Simulation summary

Crystal	Space group	Case	Method	Remark	Result
c-boron arsenide	-	chlorine interstitial migration, path: the lowest for long-range travel, charge -1	HSE06	not checked against measurements	migration barrier 1.70 eV; ΔV_m (> 0 if the migration barrier rises under compression) -1.3 Å^3; dE_m/dε for in-plane biaxial strain, (001) plane (ε > 0 in tension, min. over orientations) -29 meV/%; dE_m/dε for in-plane biaxial strain, (001) plane (ε > 0 in tension, max. over orientations) 112 meV/%; minimum strain derivative of the migration barrier over orientations, uniaxial stress along [110] (tensile strain positive) -32 meV/%; maximum strain derivative of the migration barrier over orientations, uniaxial stress along [110] (tensile strain positive) 142 meV/%
zincblende zinc sulfide	F-43m, #216	boron interstitial migration, path: the lowest for long-range travel, charge +3	HSE06	not checked against measurements	migration barrier 1.38 eV
diffusion of the pair of substitutional Sb and a vacancy on Si sites along the Σ3 (111)[1-10] symmetric tilt grain boundary in fluorite NiSi2	-	-	PBEsol	not checked against measurements	activation energy for migration along [1-10] 2.11 eV; activation energy for migration along [11-2] 2.11 eV; lowest-direction migration energy relative to bulk 0.68 eV; migration barrier in the easiest direction minus the bulk's, plus the segregation energy 0.28 eV
purple plague	Fm-3m, #225	nickel diffusion via vacancies, substituting for Al, as a complex with a vacant Al site	optB86b-vdW on r2SCAN geometries	not checked against measurements; an upper bound; activation energies built on it missed their lab check	migration barrier in all three dimensions 0.89 eV; E_saddle,max (solute hops) − E_min (solute–vacancy pair) 0.85 eV
diffusion of the interstitial O along the coincidence interface of tetragonal MoSi2(110) with TiN(001)	-	matched at 6:12 surface cells, rotated by 1.7°, TiN strained by 2.7% and -3.8%	RPBE	the same calculation in r2SCAN missed its lab check; an idealized interface	activation energy for migration along [-111] 0.82 eV; in-plane hopping barrier perpendicular to [-111] 0.82 eV; lowest-direction migration energy relative to bulk 0.00 eV; migration barrier in the easiest direction minus the bulk's, plus the segregation energy -3.12 eV
cubic gallium arsenide	-	argon interstitial migration, path: the lowest for long-range travel, charge 0	PBEsol	-	migration barrier 0.94 eV
Ti2AlC	P63/mmc, #194	sodium diffusion via vacancies, substituting for Al, as a complex with a vacant Al site	optB86b-vdW on r2SCAN geometries	not checked against measurements; a structure wasn't relaxed in its final electronic state; activation energies built on it missed their lab check	migration energy in the (001) plane 0.77 eV; E_saddle,max (solute hops) − E_min (solute–vacancy pair) 0.40 eV
diffusion of the Si self-interstitial along the Σ5 (310)[001] symmetric tilt grain boundary in fluorite CoSi2	-	-	RPBE	not checked against measurements; the defect's lowest form includes an antisite, and might come apart; a path might leave an antisite behind	activation energy for migration along [001] 1.21 eV
rhodium aluminide	Pm-3m, #221	osmium diffusion via vacancies, substituting for Rh, as a complex with a vacant Rh site	RPBE on r2SCAN geometries	not checked against measurements; activation energies built on it missed their lab check	migration barrier in all three dimensions 4.23 eV; E_saddle,max (solute hops) − E_min (solute–vacancy pair) 4.23 eV
monoclinic zirconia	P21/c, #14	manganese interstitial migration, path: the lowest for long-range travel along one line, charge +2	r²SCAN	a change of spin could lower the barrier; not checked against measurements	migration barrier 3.15 eV
iridium monosilicide	Pnma, #62	nickel diffusion via vacancies, Ir-substitutional, in a pair with V_Ir, axes chosen so that c > a > b	r²SCAN	not checked against measurements; an upper bound; activation energies built on it missed their lab check	E_m along [010] 3.03 eV; in-plane (100) migration barrier, upper bound 3.08 eV; upper bound on the 3D migration barrier 3.20 eV; E_saddle,max (solute hops) − E_min (solute–vacancy pair) 2.52 eV
rhodium silicide	Pnma, #62	gallium diffusion via vacancies, Si-substitutional, in a pair with V_Si, axes chosen so that c > a > b	r²SCAN	not checked against measurements; activation energies built on it missed their lab check	E_m along [010] 0.92 eV; upper bound on the 3D migration barrier 1.87 eV; E_saddle,max (solute hops) − E_min (solute–vacancy pair) 0.88 eV